GLLB-SC run on GeF2 (Pnma), +3% uniaxial deformation along [010] finished: effective mass of electrons = 1.04 m_e